hydroxylated monoclinic HfO2(-111), with 2.3 terminal OH and 2.3 bridging OH per nm², band of the bend of OH bonded to two Hf (the 3rd highest in wavenumber of 3 such; one mode per cell) at the reacting site after the step O-H* + HfBr4 → O-HfBr3* + HBr, 1.3 nm² cell
functional: DFT-PBEsol
remark: such values missed their lab check in r2SCAN+rVV10; the product may have lower forms
harmonic wavenumber: 738 cm-1

otherwise H-terminated Si(110), band of the rock of AsH2 bonded to Ge (mixed with the wag of AsH2 bonded to Ge; one mode per cell) at the reacting site after the step AsH3(g) → AsH2* + H* (at two bonded surface atoms (bare Ge and bare Ge)), cell covering 1.3 square nanometres
functional: rev-vdW-DF2
remark: the product may have lower forms
harmonic wavenumber: 593 cm-1

β-Si3N4(0001) covered with NH2 (6.0 nm⁻²) and NH (6.0 nm⁻²), band of the antisymmetric N-H stretch of weakly hydrogen-bonded NH2 bonded to Si (one mode per cell) at the reacting site after the step N-H* + N-Hf(NH2)3* → (N)2Hf(NH2)2* + NH3 (earlier: HfCl4 binds at N-H and loses Cl as HCl, then NH3 replaces the grafted group's Cl with NH2, releasing HCl (three times)), cell covering 1.5 square nanometres
functional: rev-vdW-DF2
remark: such values missed their lab check in r2SCAN+rVV10; the product may have lower forms
harmonic wavenumber: 3506 cm-1

saturated AlN(10-10) with one Al–NH2 bond per topmost Al and one N–H bond per topmost N, band of the wag of NH2 bonded to Al (mixed with the bend of NH bonded to Al and Mo; the lower in wavenumber of 2 such; one mode per cell) at the reacting site after the step N-H* + MoO2Cl2 → N-MoO2Cl* + HCl, cell covering 0.9 square nanometres
functional: DFT-PBEsol
remark: the product may have lower forms; less sure, as it couples to atoms that were held
harmonic wavenumber: 586 cm-1

clean a-InGaZnO4, band of the umbrella of CH3 bonded to Al (one mode per cell) at the reacting site after the step AlMe2* → AlMe* + Me* (earlier: AlMe3 monomer dissociates at its bond to Me), cell covering 1.2 square nanometres
functional: rev-vdW-DF2
remark: such values missed their lab check in r2SCAN+rVV10; one small patch, and a learned potential made the glass; the product may have lower forms
harmonic wavenumber: 1175 cm-1

α-cristobalite SiO2(101) with 4.9 single silanols per nm², band of the Si-O stretch of OH bonded to Si (2 modes per cell) at the reacting site before the step O-Ru(EtCp)* + N2H4 → O-Ru(NHNH2)* + EtCpH (earlier: Ru(EtCp)(dmpd) binds at O-H and loses dmpd as Hdmpd; dmpd = 2,4-dimethylpentadienyl), 1.6 nm² cell
functional: rev-vdW-DF2
remark: such values missed their lab check in r2SCAN+rVV10
harmonic wavenumber (intensity-weighted mean): 887 cm-1

baddeleyite (ZrO2), substitutional magnesium on the zirconium site adjacent to substitutional silicon on the zirconium site, charge -2, C1 symmetry, local vibrational mode: the highest of 3
functional: HSE06 at r2SCAN's lattice
remark: its lab check passed, but had no case like this; the structure may be metastable in r2SCAN
harmonic wavenumber: 929 cm-1

GaN, substitutional zinc on the gallium site adjacent to interstitial fluorine, charge -1, Cs symmetry, local vibrational mode: the 3rd highest of 6, mostly of atoms other than the defect's F
functional: RPBE at r2SCAN's lattice
remark: may lie within the host's longitudinal optical band
harmonic wavenumber: 744 cm-1

cubic Y2O3 in Ia-3, Hf on Y's site next to N on O's site, charge -1, C1 symmetry, local vibrational mode: the only one, mainly a stretch of Hf-N
functional: PBEsol at r2SCAN's lattice
remark: its lab check passed, but had no case like this
harmonic wavenumber: 695 cm-1

bare Ru(0001), band of the O-C stretch of CH2 bonded to O and Ru (mixed with the wag of CH2 bonded to O and Ru; one mode per cell) at the reacting site after the step OMe* → H2C=O* + H* (earlier: OMe is adsorbed alone), 1.0 nm² cell
functional: DFT-PBEsol
remark: such values missed their lab check in r2SCAN+rVV10; the product may have lower forms
harmonic wavenumber: 924 cm-1

TiN(111) with a full layer of O on the sites of the next N layer and H on one O in three, band of the symmetric C-H stretch of CH3 bonded to Si (3 modes per cell) at the reacting site after the step O-H* + SiMe3(NMe2) → O-SiMe3* + HNMe2, cell covering 0.9 square nanometres
functional: r2SCAN+rVV10
remark: such values missed their lab check in r2SCAN+rVV10; an idealized termination; the product may have lower forms
harmonic wavenumber (intensity-weighted mean): 3017 cm-1
anharmonic wavenumber (Morse estimate): 2890 cm-1
harmonic wavenumber with D in place of H: 2167 cm-1

C in Fd-3m, #227, substitutional magnesium adjacent to interstitial hydrogen, charge -1, Cs symmetry, local vibrational mode: the 3rd highest of 4, mostly of atoms other than the defect's H and Mg
functional: DFT-r2SCAN
remark: may depend on the cell's size and k-points
harmonic wavenumber: 1381 cm-1
harmonic wavenumber (²⁶Mg in place of ²⁴Mg at the defect's Mg): 1376 cm-1

cubic Sc2O3 in Ia-3, #206, substitutional magnesium on the scandium site adjacent to interstitial hydrogen, charge 0, C1 symmetry, local vibrational mode: the 3rd highest of 3, a bend or wag of H across its bond to O
functional: DFT-r2SCAN
harmonic wavenumber: 948 cm-1

bare buckled-dimer Ge(100)-p(2×2) surface, gain peak (mostly the C-H stretch of CH3 bonded to N; the higher in wavenumber of 2 such) in the infrared difference spectrum (after less before, reacting groups only, field normal to the surface, 20 cm-1 line width) of the step Hf(NMe2)4 → Hf(NMe2)3* + NMe2*, cell covering 1.3 square nanometres
functional: r2SCAN+rVV10
remark: the product may have lower forms
harmonic wavenumber: 2910 cm-1

4H-SiC in P63mc, B on Si's site next to Ga on Si's site, 4H polytype, charge 0, C1 symmetry, local vibrational mode: the highest of 2, mostly of atoms other than the defect's B, in a phonon gap
functional: HSE06 at r2SCAN's lattice
remark: its lab check passed, but had no case like this
harmonic wavenumber (96-site cell, one k-point): 700 cm-1

monoclinic Ga2O3, substitutional indium on the gallium site adjacent to substitutional silicon on the gallium site, charge +1, at a 6-fold site of Ga and a 4-fold site of Ga, C1 symmetry, local vibrational mode: the highest of 4, mainly a stretch of O-Si
functional: RPBE at r2SCAN's lattice
remark: its lab check passed, but had no case like this
harmonic wavenumber: 896 cm-1

HfSiO4 in I41/amd, #141, substitutional lanthanum on the hafnium site adjacent to interstitial hydrogen, charge 0, C1 symmetry, local vibrational mode: the 2nd highest of 4, a bend or wag of H across its bond to O
functional: DFT-r2SCAN
harmonic wavenumber: 1252 cm-1
harmonic wavenumber (96-site cell, one k-point): 1274 cm-1
harmonic wavenumber (¹⁸O in place of ¹⁶O at an O 0.99 Å from the defect's H): 1249 cm-1

(0001)-oriented α-Al2O3 with a bare surface, band of the antisymmetric C-H stretch of CH3 bonded to Si (mixed with the antisymmetric C-H stretch of CH3 bonded to N; 4 modes per cell) at the reacting site after the step SiMe2(NMe2)2 → SiMe2(NMe2)* + NMe2*, cell covering 1.4 square nanometres
functional: rev-vdW-DF2
remark: such values missed their lab check in r2SCAN+rVV10; other bonds also changed, which the equation doesn't show; the product may have lower forms
harmonic wavenumber (intensity-weighted mean): 3001 cm-1

saturated GaAs(110) with one Ga–OH bond per topmost Ga and one As–H bond per topmost As, band of the O-H stretch of hydrogen-bonded OH bonded to Ga (one mode per cell) at the reacting site after the step O-H* + MoO2Cl2 → O-MoO2Cl* + HCl, cell covering 1.4 square nanometres
functional: rev-vdW-DF2
remark: the product may have lower forms
harmonic wavenumber: 3487 cm-1

bixbyite In2O3, substitutional nitrogen on the oxygen site adjacent to substitutional silicon on the indium site, charge +4, C1 symmetry, local vibrational mode: the 4th highest of 6 found about its light atoms
functional: DFT-r2SCAN
remark: its lab check passed, but had no case like this; the defect has a further local mode, which wasn't calculated
harmonic wavenumber: 842 cm-1
harmonic wavenumber (³⁰Si in place of ²⁸Si at the defect's Si): 837 cm-1
harmonic wavenumber (¹⁵N in place of ¹⁴N at the defect's N): 841 cm-1
harmonic wavenumber (¹⁸O in place of ¹⁶O at an O 1.65 Å from the defect's Si): 814 cm-1

InP, substitutional cadmium on the indium site adjacent to interstitial hydrogen, charge 0, C3v symmetry, local vibrational mode: the 2nd highest of 3 found about its light atoms, a bend or wag of H across its bond to P, 2-fold degenerate
functional: DFT-r2SCAN
harmonic wavenumber: 460 cm-1
harmonic wavenumber (64-site cell, one k-point): 484 cm-1

GaP, substitutional cadmium on the gallium site adjacent to substitutional oxygen on the phosphorus site, charge -2, Cs symmetry, local vibrational mode: the only one
functional: DFT-r2SCAN
harmonic wavenumber: 651 cm-1
harmonic wavenumber (64-site cell, one k-point): 632 cm-1
harmonic wavenumber (¹⁸O in place of ¹⁶O at the defect's O): 618 cm-1

α-quartz GeO2, substitutional hafnium on the germanium site adjacent to interstitial hydrogen, charge +1, C1 symmetry, local vibrational mode: the highest of 3, mainly a stretch of O-H
functional: DFT-r2SCAN
remark: rough, as the stretch pulls hard on its neighbours
harmonic wavenumber: 2856 cm-1
harmonic wavenumber (D in place of the defect's H): 2088 cm-1
harmonic wavenumber (¹⁸O in place of ¹⁶O at an O 1.01 Å from the defect's H): 2846 cm-1

anatase TiO2 in I41/amd, #141, substitutional yttrium on the titanium site adjacent to interstitial hydrogen, charge 0, C1 but nearly Cs symmetry, local vibrational mode: the highest of 2, mainly a stretch of O-H
functional: PBEsol at r2SCAN's lattice
harmonic wavenumber: 3470 cm-1

molybdenite (MoS2) in P63/mmc, #194, substitutional chlorine on the sulfur site adjacent to substitutional nitrogen on the sulfur site, 2H polytype, at the measured lattice, charge 0, C3v symmetry, local vibrational mode: the highest of 3, 2-fold degenerate
functional: DFT-PBEsol
harmonic wavenumber: 588 cm-1

Al(111) (clean), band of the umbrella of CH3 bonded to C (3 modes per cell) at the reacting site after the step Ru(dmbd)(CO)3 → Ru(dmbd)(CO)2* + CO* (dmbd = 2,3-dimethylbutadiene), cell covering 1.1 square nanometres
functional: rev-vdW-DF2
remark: such values missed their lab check in r2SCAN+rVV10; the product may have lower forms
harmonic wavenumber (intensity-weighted mean): 1347 cm-1

ZnO, substitutional nitrogen on the oxygen site adjacent to substitutional sodium on the zinc site, charge +4, C1 symmetry, local vibrational mode: the 4th highest of 5 found about its light atoms, mostly of atoms other than the defect's N, in a phonon gap
functional: DFT-r2SCAN
remark: its lab check passed, but had no case like this; further local modes may be missing
harmonic wavenumber: 356 cm-1
harmonic wavenumber (¹⁵N in place of ¹⁴N at the defect's N): 355 cm-1

H/Si0.5Ge0.5(100)-(2×1) with two H per dimer (one on each atom), band of the Ge-H stretch of GeH bonded to Ge and two Si (one mode per cell) at the reacting site before the step Si-H* + Hf(NEtMe)4 → Si-Hf(NEtMe)3* + HNEtMe, cell covering 1.2 square nanometres
functional: rev-vdW-DF2
remark: one random arrangement of the alloy
harmonic wavenumber: 1976 cm-1

hydroxylated hexagonal La2O3(0001), with 10.0 OH per nm², band of the bend of OH bonded to Hf and two La (the 2nd highest in wavenumber of 3 such; one mode per cell) at the reacting site before the step O-H* + O-HfCl3* → (O)2HfCl2* + HCl (earlier: HfCl4 binds at O-H and loses Cl as HCl), 1.2 nm² cell
functional: rev-vdW-DF2
remark: such values missed their lab check in r2SCAN+rVV10; one of several forms of this termination
harmonic wavenumber: 782 cm-1